crystal & space group & case & theory & remark & result \\
\hline
the gas-phase dissociative electron attachment e⁻ + HfF(OH)2 → Hf(OH)2⁻ + F & - & - & B2GP-PLYP-D3(BJ)//ωB97X-D3(BJ) & not checked against measurements & thermochemical threshold energy at 0 K 6.52 eV \\
GaInO$_4$Zn & P2/m & W$_{In}$ defect, ordered-cation model, ground-state structure for each q & HSE06 hybrid DFT & not checked against measurements & transition level above valence band (+2/+1) 2.64 eV; pressure coefficient of the transition level's height above the valence band (+2/+1) -22 meV/GPa; pressure coefficient of the transition level's depth below the conduction band (+2/+1) 45 meV/GPa \\
the bcc Mo(110) / 4 atomic planes of fcc Rh(111) / bcc Mo(110) junction & - & listed from the bottom up, matched at 5:6:5 surface cells, strained by up to 2.8%, each crystal's close-packed rows turned from the last one's by 19° then 19° & r2SCAN + Landauer transport & this method missed its lab check on sharp joins of pure metals; an idealized interface & specific resistance 1.73 fΩ m²; mean electron reflection probability 66.0 %; Landauer conductance per area 0.3817 ×10¹⁵ S/m² \\
gas-phase reaction SiI3OCH3 → SiIOCH3 + I2 & - & - & ωB97M-V//PBE0-D3(BJ) & not checked against measurements & reaction enthalpy at 298 K 266.8 kJ/mol \\
nitrogen in-diffusion at Cu(100) & - & starting at the energetically preferred surface site and ending at the preferred site in the first 2.15 Å below the surface, 1.7 N atoms/nm² & RPBE on rescaled rev-vdW-DF2 geometries & - & overall barrier (without zero-point energy) 1.81 eV \\
dissociative ionization of gaseous LaF$_3$ into LaF$_2$ + F⁺ + 2 e⁻ by electron impact & - & - & r2SCAN-D4//ωB97X-D3(BJ) & not checked against measurements & thermochemical threshold energy at 0 K 24.14 eV \\
ScNi4As2 & P42/mnm & r2SCAN structure & DFT (PBEsol) & - & mean Fermi velocity 2.87 ×10⁵ m/s \\
SiO$_2$ (amorphous, OH surface density 4.1/nm²) & - & etch step (*O)Si(OH)3 + H3PO4(g) → *OH + Si(OH)3(OPO(OH)2)(g) (H3PO4 breaking the last Si-O back bond; once the site has reacted with 2 H2O), reaction site: Si, initial bonds to O: 1.61, 1.61, 1.63 and 1.65 Å, bond broken: 1.63 Å, cell area: 1.45 nm² & r2SCAN+rVV10 & one patch of a glass that a learned potential made; one site of one small amorphous model; the surface is metastable, as it has a lower form & zero-point correction to the activation barrier (from the adsorbed state) -0.03 eV; zero-point correction to the transition-state energy (relative to the separated reactants) 0.04 eV; zero-point correction to the adsorption energy before reaction 0.07 eV; zero-point correction to the reaction energy (from the separated reactants to the separated products) 0.01 eV \\
β-N$_4$Si$_3$ & P6$_3$/m & Au$_{Si}$ defect, charge -2, spin 1/2, about C1 symmetry, nucleus: Si with 4 N at 1.67 to 1.75 Å, 3.14 Å from the atom with the most spin & PBEsol on HSE06 geometries & - & net spin on the atom (in its Voronoi cell) 0.013 electrons \\
1,3-dimethylimidazol-2-ylidene adsorbed on Si(100)-(2×1), with one Cl on each dimer atom & - & coverage 0.85 × 10¹⁴ cm⁻², molecular state & HSE06-D3//r2SCAN+rVV10 & not checked against measurements; a bond of the surface opens & adsorption energy (negative if bound) -1.10 eV \\
the transition state for diffusion of N into the Ni/Si-terminated NiSi(111) surface & - & axes b < a < c, 1.3 N atoms/nm², between its most stable site up to 2.15 Å deep and that 2.15 to 4.3 Å deep & rev-vdW-DF2 & a whole plane shifted sideways, so it may depend on the slab's size & height of N above the clean surface's top atoms -2.11 Å; distance from N to the nearest Si 1.77 Å; distance from N to the nearest Ni 1.92 Å; Bader charge of N -1.96 e \\
(311) TB in β-Sn & - & - & r2SCAN meta-GGA & r2SCAN puts another bulk phase lower; may depend on the cell's size; the boundary is a wide layer & shortest Sn-Sn distance 2.91 Å \\